Computed values

| Crystal | Symmetry | Case | Theory | Theoretical smallest valence-to-conduction band gap at the same k-point [eV] |
|---|---|---|---|---|
| Cu4ZnCdSi2S4Se4 | P1, no. 1 | uniaxial strain ∥ [010]: -1% | HSE06 hybrid DFT | 1.947 |